With HSE06, of the electrons alone, at long wavelengths, we obtain for ZnMnGeO4 (space group No. 62) an index of refraction of 1.872 and a linear birefringence of 0.079.

With DFT-r2SCAN, we obtain for the (110) surface of TaRhSn (space group No. 216) a specific surface energy of 2.19 J m⁻².